{"formula": "short-circuited Co(0001)/Hf0.5Zr0.5O2(111)/Co(0001) capacitor with a polar Pca2_1 film", "case": "6 cation planes thick, ordered alloy, hcp Co strained to fit the film, abrupt single-domain model, polarization counted from cubic fluorite, planes counted from the interface that the polarization points away from", "xc": "r2SCAN+rVV10", "remark": "not checked against measurements", "DOS at the Fermi level in cation layer 1 [per eV per cation]": 0.038, "DOS at the Fermi level in cation layer 2 [per eV per cation]": 0.0023, "DOS at the Fermi level in cation layer 3 [per eV per cation]": 0.00013, "DOS at the Fermi level in cation layer 4 [per eV per cation]": 0.00021, "DOS at the Fermi level in cation layer 5 [per eV per cation]": 0.0036, "DOS at the Fermi level in cation layer 6 [per eV per cation]": 0.076}
{"formula": "a-HfO2 with an OH site density of 6.7 sites/nm²", "case": "reaction SnCl4 → SnCl3* + Cl*, A = 1.19 nm² per cell", "xc": "ωB97M-V//r2SCAN+rVV10", "remark": "not checked against measurements; one patch of a glass that a learned potential made", "final-state energy with products adsorbed, relative to reactants at infinite separation [eV]": -1.78}
{"formula": "amorphous indium gallium zinc oxide with an atomic ratio of In:Ga:Zn = 5:1:3", "case": "O atom (bonded to 2 In and 2 Zn; to 1 In and 2 Zn without the defect; 3.45 Å from the defect) at an O vacancy (charge +2; the missing O was bonded to 1 Ga and 2 Zn; nearest metals Zn at 2.4 Å, Ga at 2.5 Å, Zn at 2.7 Å, Zn at 3.0 Å and Zn at 3.4 Å)", "xc": "LAK on r2SCAN geometries", "remark": "such values missed their lab check; a learned potential made the glass; includes a lasting rearrangement of the glass", "¹⁷O quadrupolar coupling constant C_Q [MHz]": -2.37}
{"formula": "surface step CoH(PF3)4* + H* ⟶ Co(PF3)4* + H2* on CoSi2(111) terminated by Si", "xc": "rev-vdW-DF2", "remark": "this method puts whole depositions too far uphill; the surface itself rearranges", "energy of reaction with all species adsorbed separately [eV]": 0.91}
{"formula": "breaking of the Si-O bond in a cluster model of SiO2, Si(OH)2F-OSiH3, on reaction with OH⁻ in the aqueous phase", "case": "explicit solvation by 3 further H2O, 1 mol dm⁻³ etchant, by an associative mechanism", "xc": "ωB97M-V/SMD//B3LYP-D4", "remark": "this method missed its lab check; the change with temperature is unreliable", "Gibbs free energy barrier at 80 °C (largest rise from the reactants or any preceding minimum) [kJ mol⁻¹]": 55.5, "common logarithm of the transition-state theory (TST) rate per bond per second in 1 molar etchant at 80 °C": 4.7}
{"formula": "the first transition state in the aqueous cleavage of the Si-O bond of Si(OH)2F-OSiH3 (a cluster model of SiO2) by H2F3⁻", "case": "3 further explicit waters, etchant at 1 mol/L, associative path; at this point: Si-F forms", "xc": "B3LYP-D4/C-PCM", "distance between the central Si and the leaving O [Å]": 1.629, "magnitude of the imaginary wavenumber [cm-1]": 187, "forming Si–F bond distance [Å]": 2.261, "angle between the forming bond and the leaving-group bond [degrees]": 81}
{"formula": "a-InGaZnO4", "case": "reaction Zn-O + H2O → Zn-OH + H-O of one molecule with one Zn-O bond, at one 2.05 Å bond picked for a low transition state, with the attacked Zn bonded to 4 O, and the leaving O to 2 Ga and 2 Zn at angles of 99°, 113° and 126° to the bond, with the molecule beside it, before it reacts", "xc": "r2SCAN+rVV10", "remark": "a learned potential made the glass; other bonds change too", "distance between the attacked Zn and the leaving O [Å]": 2.16, "distance between the attacked Zn and the O of the molecule [Å]": 2.00, "O–H distance (O from the molecule, H the transferred atom) [Å]": 1.04, "distance between the leaving O and the transferred H [Å]": 3.82}
{"formula": "H/Si(100)-(2×1) at one H per dimer atom", "case": "MoO2Cl2 adsorbed on a full inhibitor layer of butylphosphonic acid (bound by BuPO3H2 + H* → PC4H10O3* + H2; 5.1 per nm²), less one molecule per cell,, A = 1.18 nm² per cell", "xc": "transition-state theory on rev-vdW-DF2//r2SCAN+rVV10", "remark": "not checked against measurements; with estimated vibrations", "molecular desorption activation energy from the local Arrhenius slope at 400 °C [eV]": 0.59, "lg(k_des/s⁻¹), molecular desorption, T = 250 °C": 11.7, "lg(k_des/s⁻¹), molecular desorption, T = 400 °C": 13.0}
{"formula": "the gas-phase ligand exchange PtCl2(CO)2 + AlH(CH3)2 → PtHCl(CO)2 + Al(CH3)2Cl", "xc": "collision theory for hard spheres 5 Å across", "remark": "not checked against measurements; no saddle was found, and the real rate may be far lower", "common logarithm of an upper bound on the second-order rate coefficient in cm³ molecule⁻¹ s⁻¹ at 100 °C in the infinite-pressure limit": -9.5, "common logarithm of an upper bound on the second-order rate coefficient in cm³ molecule⁻¹ s⁻¹ at 200 °C in the infinite-pressure limit": -9.5, "common logarithm of an upper bound on the second-order rate coefficient in cm³ molecule⁻¹ s⁻¹ at 300 °C in the infinite-pressure limit": -9.4, "common logarithm of an upper bound on the second-order rate coefficient in cm³ molecule⁻¹ s⁻¹ at 400 °C in the infinite-pressure limit": -9.4}
{"formula": "[Fe(H2PO2)(H2O)5]²⁺ in aqueous solution", "case": "octahedral, sextet, ligand bound by 1 O; ligand, in any protonation state: hypophosphite", "xc": "B3LYP-D4/C-PCM with no outer waters", "oxygen–hydrogen bond length for the most positive hydrogen [Å]": 0.973, "zero-point vibrational energy [kJ mol⁻¹]": 401.5, "iron coordination number (CN)": 6}
{"formula": "the reaction O2* → 2 O* on Ru(0001) precovered with 11.8 O per nm²", "case": "1.02 nm² cell", "xc": "rev-vdW-DF2", "O–O separation in the transition state of the bond undergoing scission [Å]": 1.70, "abs(ν_imag) at the TS, rigid slab [cm-1]": 468, "transition-state net Bader charge of the adsorbate [e]": -0.92, "ZPVE correction to the forward barrier height [eV]": -0.03}
{"formula": "gas-phase abstraction Ru(dmpd)2 + OH → Ru(CH3C(CH2)CHC(CH2)CH2)(dmpd) + H2O", "case": "dmpd: 2,4-dimethylpentadienyl", "xc": "ωB97X-D3(BJ)", "Hirshfeld partial charge on the Ru atom of the first product [e]": 0.44, "distance between the newly bonded O and H atoms in the second product [Å]": 0.96, "O–H Mayer bond order in the second product (new bond)": 1.00, "q_Hirshfeld(O) in product 2 [e]": -0.33}
{"formula": "BPSG dielectric containing three boron and two phosphorus atoms per 14 silicon atoms (represented by Si28B6P4O75)", "case": "reaction B-O + HCl → B-Cl + H-O of one molecule with one B-O bond, TS for a single representative bond with d(B–O) = 1.35 Å, ∠B–O–Si = 142°, attacked B bonded to 3 O, leaving O to 1 B + 1 Si", "xc": "r2SCAN+rVV10", "remark": "the glass is a bond-switching model; the highest of 2 saddles", "q_Bader(attacked B) [e]": 2.37, "net Bader charge on the departing O [e]": -1.52, "Bader charge q of the Cl from the incoming molecule [e]": -0.64, "Bader charge q(H) of the transferred atom [e]": 0.61}
{"formula": "zinc-blende Si0.5Ge0.5", "case": "germanium–silicon divacancy (V_Ge–V_Si), ordered alloy, lowest-energy configuration for each charge state", "xc": "hybrid DFT (HSE06)", "remark": "the spin is unsure; not checked against measurements", "relaxation volume for q = -1, E_F at the VBM [Å^3]": -34.8, "defect relaxation volume in charge state -1 at E_F = E_CBM [Å^3]": -32.0, "lowest (most negative or least positive) strain derivative of the formation energy among defect orientations, (001) biaxial tension, charge state -1, Fermi level at the valence band maximum [meV/%]": 118, "max. slope of formation energy vs. (001) biaxial tensile strain across orientational variants of the defect, q = -1, E_F = VBM [meV/%]": 354, "strain derivative of the defect formation energy for uniaxial stress along [110] (tensile strain positive), charge state -1, E_F at the VBM, minimum over defect orientations [meV/%]": 26, "max ∂E_form/∂ε for [110] uniaxial stress, tension positive, maximum taken over orientations, charge state q = -1, ε_F = VBM [meV/%]": 315}
{"formula": "surface reaction CH3NC(CH3)NCH2O(ads) + O(ads) → CH3NC(CH3)NCHO(ads) + OH(ads) on Cu(111)", "xc": "RPBE//rev-vdW-DF2", "remark": "not checked against measurements", "energy of reaction with all species adsorbed separately [eV]": -1.06}
{"formula": "MoO2Cl2 on a clean germanium (100) surface, p(2×2) reconstruction with asymmetric (buckled) dimers", "case": "intact molecule, surface coverage 0.78 nm^-2", "xc": "HSE06-D3//r2SCAN+rVV10", "remark": "the same calculation in r2SCAN+rVV10 missed its lab check", "adsorption energy (negative if bound) [eV]": -1.65}